Calculated properties

trigonal Sn₃Br₄I₂ (P3̄m1), -2% (0001) biaxial strain
functional: r2SCAN+rVV10
out-of-plane strain ε⊥ for the (0001) orientation: 2.357 %

NiAs-type IrSn
functional: r2SCAN
Debye temperature (elastic): 268.6 K

Cu4Al (P213), +2% biaxial strain in the (001) plane
functional: PBEsol
reflectance at 589 nm: 66.44 %
589 nm refractive index: 2.407
extinction coefficient κ (λ = 589 nm): 4.133
193 nm refractive index: 1.148
extinction coefficient κ (λ = 193 nm): 1.738

monoclinic CrCo₂Se₄ (C2/m)
functional: SevenNet-l3i5 (machine-learned potential)
lowest zone-centre optic mode frequency (negative when imaginary): 90.92 cm^-1

tetragonal XeF₄ (I4/m), shear strain of +1.5% between the [001] and [110] directions
functional: mBJ
calculated electronic band gap: 5.38 eV

monoclinic Bi₂In₂Sb₂Te₉ (C2/m)
functional: rev-vdW-DF2
atomic volume: 32.8 Å³/atom

trigonal Pt₂Al₃ (P3̄m1), shear strain of +0.75% between the [0001] and [11̄00] directions
functional: HSE06
density of states N(E) averaged over approximately EF ± 0.2 eV: 0.148 states/eV per atom

hexagonal Ga₂ScB₃N₆ (P6̄2m), at the lattice parameters of Ga₂AlB₃N₆
functional: SOGGA
remark: doubtful
harmonic mean of the directional hole effective masses: 0.967 mₑ